Q: What does r2SCAN+rVV10 give for indium nitride (11-20) (P63mc)/Ga2AsP(100) (P-4m2) [zincblende (110)]?
A: The work of separation per unit area is 1.30 J m⁻², the minimum atom–atom distance between film and substrate is 1.77 Å and the interface dipole barrier is -0.43 eV.